Simulation summary

Task: estimate the rVV10 result for a 2D sheet of PtOF2 (Pca21, no. 29) (1 layer).
Answer: electron affinity χ 8.5 eV

Q: What does HISS give for MoRu6Al5 (Immm, no. 71)?
A: The N(E) within ~0.4 eV of EF is 0.247 states/eV per atom.

Q: What does BLYP give for a (10-10) slab of Y3Sb2Te (P-3m1, no. 164) (11.2 Å film)?
A: The calculated electronic band gap is 0.0 eV.

Task: estimate the HISS result for Hf6Zr2CN7 (Pmmm).
Answer: N(E) within ~0.4 eV of EF 0.220 states/eV per atom

Task: estimate the r2SCAN result for the (110) surface of NbCu2Zn3 (P4/mmm) (8.0 Å film).
Answer: work function Φ 4.4 eV

Q: What does r2SCAN give for Pt4Cu2InGa (I4/mmm, no. 139)?
A: The bulk modulus K is 201 GPa.

Task: estimate the r2SCAN+rVV10 result for Sn-site In (InSn) (site 2 of 3) in Sn3GeSi6 (R3m, no. 160) (1 in 12).
Answer: ΔE_sub 0.3 eV

Task: estimate the vdW-DF3-opt1 result for a (0 1 0) slab of Hf2TiC2 (C2/m, no. 12) (9.2 Å film) (remark: doubtful: it includes the strain energy of another functional's geometry).
Answer: surface energy per unit area 2.0 J/m2

Q: What does r2SCAN give for a 2D sheet of HfPt3S8 (C2/m, no. 12) (1 layer)?
A: The electron affinity χ is 5.1 eV.

Task: estimate the AM05 result for the (110) surface of CaZnP (C2/m) (14.9 Å film).
Answer: calculated electronic band gap 0.0 eV

Q: What does TASK give for Fe-site Co (CoFe) in UFeAs2 (P4/nmm, no. 129) (25% Co) (remark: doubtful: the cells may be in different spin or electronic states, so their differences needn't come from the stated change)?
A: The N(E) within ~0.4 eV of EF is 1.078 states/eV per atom, the spin polarisation of the electronic states near the Fermi level is 17.30 %, the net spin magnetization integrated over the cell is 10.78 Bohr magnetons and the maximum site-projected spin moment is 2.195 Bohr magnetons.

Q: What does AM05 give for ScHfIrCo (F-43m, no. 216)?
A: The magnetization M is 0.0 μB/atom.